formula & symmetry & case & functional & remark & result \\
\hline
W₃TaS₂Se₆ & Pmm2, No. 25 & neutral Se vacancy (site 1 of 3), simulation box of 24 atoms & vdW-DF2 & - & electronic density of states near the Fermi level (within about 0.4 eV) 0.396 states/eV per atom \\
AgAu₂RhMg₄ & R3̄m, No. 166 & - & GGA-PBEsol & - & electronic density of states near the Fermi level (within about 0.4 eV) 0.328 states/eV per atom \\
Ca2ScMoO6 & C2/m & - & r²SCAN & - & electronic density of states near the Fermi level (within about 0.4 eV) 0.216 states/eV per atom; near-EF spin polarization 91.81 %; G_VRH 77.58 GPa; Hill Young's modulus EH 201.4 GPa; largest atomic spin magnetic moment 0.603 Bohr magnetons; polycrystalline Poisson's ratio ν (Hill average) 0.298 \\
Pt₂Ta₅Ti & P4̄m2, No. 115 & neutral H at an interstitial site, simulation box of 32 atoms & r²SCAN & - & electronic density of states near the Fermi level (within about 0.4 eV) 0.781 states/eV per atom \\
V₇Ta₃Ge₆ & P6̄2m, No. 189 & neutral antisite Ta on the vanadium sublattice (5-fold site), simulation box of 32 atoms & r²SCAN & - & electronic density of states near the Fermi level (within about 0.4 eV) 0.613 states/eV per atom \\
TaS₂ & R3̄m, No. 166 & Sn at the Ta position, substitution level 1/8 & HSE & - & electronic density of states near the Fermi level (within about 0.4 eV) 0.389 states/eV per atom \\
AgNi₂IrO₆ & R3, No. 146 & Se at the O position (4-fold site), substitution level 1/24 & LDA & - & electronic density of states near the Fermi level (within about 0.4 eV) 0.674 states/eV per atom; near-EF spin polarization -11.08 %; total spin magnetic moment of the cell 4.66 Bohr magnetons; largest atomic spin magnetic moment 1.067 Bohr magnetons \\
GaRuSc & P6̄2m, No. 189 & neutral Ga vacancy (next to 3 Ru and 6 Sc), simulation box of 27 atoms & LDA & - & electronic density of states near the Fermi level (within about 0.4 eV) 0.579 states/eV per atom \\
Al₃RuTi₂ & P6₃/mmc, No. 194 & neutral H at an interstitial site, simulation box of 36 atoms & GGA-PBEsol & - & electronic density of states near the Fermi level (within about 0.4 eV) 0.904 states/eV per atom \\
Cr₂Mo₃N₅ & P6̄m2, No. 187 & - & r2SCAN+rVV10 & - & electronic density of states near the Fermi level (within about 0.4 eV) 0.660 states/eV per atom \\
PbAgNa₂Cl₆ & R3, No. 146 & neutral Cl vacancy (site 2 of 2), simulation box of 30 atoms & HSE & - & electronic density of states near the Fermi level (within about 0.4 eV) 0.194 states/eV per atom \\
Sn₂VTaSe₈ & P1̄, No. 2 & - & MS-B86bl & doubtful: the average over energy may be far from the value at the Fermi level itself, and can even change the other way & electronic density of states near the Fermi level (within about 0.4 eV) 0.385 states/eV per atom \\
Au₃O₄ & P2₁/c, No. 14 & Pt at the Au position (site 2 of 2), substitution level 1/12 & HSE & - & electronic density of states near the Fermi level (within about 0.4 eV) 0.268 states/eV per atom \\
CsCl-type InRh & Pm3̄m, No. 221 & Ni at the Rh position, 6.25% Ni substitution & r²SCAN & - & electronic density of states near the Fermi level (within about 0.4 eV) 0.499 states/eV per atom \\
In₂ZnPt₉ & P4/mmm, No. 123 & - & HSE & - & electronic density of states near the Fermi level (within about 0.4 eV) 0.561 states/eV per atom \\
face-centered cubic Ni & - & substitutional Be atom, substitution level 1/27 & r²SCAN & - & electronic density of states near the Fermi level (within about 0.4 eV) 1.096 states/eV per atom; near-EF spin polarization -72.68 %; total spin magnetic moment of the cell 18.46 Bohr magnetons; largest atomic spin magnetic moment 0.807 Bohr magnetons \\
TaCr₃Cu₂S₈ & R3̄m, No. 166 & Cd at the Cr position, substitution level 1/6 & GGA-PBEsol & not the ground state & electronic density of states near the Fermi level (within about 0.4 eV) 0.356 states/eV per atom; near-EF spin polarization 46.94 %; total spin magnetic moment of the cell 13.74 Bohr magnetons; largest atomic spin magnetic moment 2.611 Bohr magnetons \\
Mg3LaAl8 & P3 & - & GGA-PBEsol & - & electronic density of states near the Fermi level (within about 0.4 eV) 0.424 states/eV per atom \\
LaZrGe & I4/mmm & Ga substituting for Ge, 1 in 10 & HSE & - & electronic density of states near the Fermi level (within about 0.4 eV) 1.051 states/eV per atom \\
Ni₂NbTe₂Se & P1̄, No. 2 & neutral antisite Se on the Nb sublattice, simulation box of 36 atoms & r2SCAN+rVV10 & - & electronic density of states near the Fermi level (within about 0.4 eV) 0.580 states/eV per atom \\
MnPt₇Ge₂Bi₂ & I4/mmm, No. 139 & neutral N at an interstitial site, simulation box of 24 atoms & r²SCAN & - & electronic density of states near the Fermi level (within about 0.4 eV) 0.443 states/eV per atom; near-EF spin polarization 8.61 %; total spin magnetic moment of the cell 8.431 Bohr magnetons; largest atomic spin magnetic moment 4.178 Bohr magnetons \\
Al₃Cu₃Pt₄ & P1, No. 1 & neutral Pt vacancy (next to 3 Al, 5 Cu and 3 Pt), simulation box of 30 atoms & HSE & - & electronic density of states near the Fermi level (within about 0.4 eV) 0.298 states/eV per atom \\
Hf₂Se₃ & Cc, No. 9 & P at the Se position (site 3 of 6), substitution level 1/24 & BEEF-vdW & - & electronic density of states near the Fermi level (within about 0.4 eV) 0.452 states/eV per atom \\
PuSi & Pnma & Ge substituting for Si, 6.25% Ge & GGA-PBEsol & - & electronic density of states near the Fermi level (within about 0.4 eV) 2.734 states/eV per atom; near-EF spin polarization 81.94 %; total spin magnetic moment of the cell 92.02 Bohr magnetons; largest atomic spin magnetic moment 4.949 Bohr magnetons \\